Within r2SCAN+rVV10, a copper-for-magnesium substitution (site 2 of 2) in Mg₃CdZn₂O₆ [P-4m2, tetragonal] (site fraction 1/12) is found to have a total magnetic moment per cell of 1 Bohr magnetons and a maximum site-projected spin moment of 0.678 Bohr magnetons.